Computed values

OH-terminated amorphous SiO2 (4.1 OH nm⁻²), band of the bend of OH bonded to Si (mixed with the motion of the slab's own bonds; the higher in wavenumber of 2 such; one mode per cell) at the reacting site before the step O-H* + Si2Cl6 → O-Si(SiCl3)Cl2* + HCl (SiCl3 = trichlorosilyl), 1.5 nm² surface cell by r2SCAN+rVV10 (remark: one small patch, and a learned potential made the glass; less sure, as it couples to atoms that were held) => relative contribution of the named vibration to the band 66 %
clean, 2×1-reconstructed (001) face of silicon, band of the rock of GeH2 bonded to two Ge (mixed with the rock of GeH2 bonded to Ge; one mode per cell) at the reacting site after the step Ge2H6(g) → Ge2H5* + H* (at neighbouring atoms of two dimers in one row (bare Si and bare Ge)), 2.4 nm² surface cell by r2SCAN+rVV10 (remark: the product may have lower forms; less sure, as it couples to atoms that were held) => relative contribution of the named vibration to the band 57 %
(0001) face of 4H-SiC with each surface silicon capped by a single OH group, band of the torsion of OH bonded to Si (mixed with the motion of the slab's own bonds; 3 modes per cell) at the reacting site before the step O-H* + HfCl4 → O-HfCl3* + HCl, 1.0 nm² surface cell by r2SCAN+rVV10 (remark: an idealized termination; less sure, as it couples to atoms that were held) => relative contribution of the named vibration to the band 70 %
Ru(0001) with no preadsorbed species, band of the rock of CH3 bonded to C (2 modes per cell) at the reacting site before the step Et* → CH2=CH2* + H* (earlier: Et is adsorbed alone), 1.0 nm² surface cell by r2SCAN+rVV10 => relative contribution of the named vibration to the band 69 %
bare Mo(110), band of the rock of CH3 bonded to three Mo (mixed with the torsion of CH3 bonded to three Mo; the lower in wavenumber of 2 such; one mode per cell) at the reacting site after the step AlMe2(OiPr) → AlMe(OiPr)* + Me*, 1.1 nm² cell by r2SCAN+rVV10 (remark: the product may have lower forms) => relative contribution of the named vibration to the band 44 %
β-Si3N4(0001) with 6.0 NH2 and 6.0 NH per nm², band of the skeletal bend at CH bonded to two C and Ru (mixed with the antisymmetric Ru-C stretch of CH bonded to two C and Ru; the higher in wavenumber of 2 such; one mode per cell) at the reacting site after the step Ru(chd)(CO)3 → Ru(chd)(CO)2* + CO (chd = 1,3-cyclohexadiene), 1.5 nm² cell by r2SCAN+rVV10 (remark: the product may have lower forms) => relative contribution of the named vibration to the band 52 %
Ir(111) with no preadsorbed species, band of the rock of CH2 bonded to two C (mixed with the rock of CH3 bonded to C; the higher in wavenumber of 2 such; one mode per cell) at the reacting site after the step Ru(EtCp)2 → C14H17Ru* + H* (Ru(EtCp)2 dissociates at a C-H bond of an ethyl's CH3), 1.0 nm² surface cell by r2SCAN+rVV10 (remark: the product may have lower forms) => relative contribution of the named vibration to the band 51 %